compound	space group	system	functional	remark	CBM effective mass [m_0]
CN	Pnnm	at 8 GPa	DFT-PBEsol	doubtful: the k-points may have missed a band edge, or a crossing of bands	0.99
C<sub>3</sub>H<sub>2</sub>F<sub>6</sub>O<sub>4</sub>S<sub>2</sub>	P2<sub>1</sub>	at 4 GPa	EV93	doubtful	5.02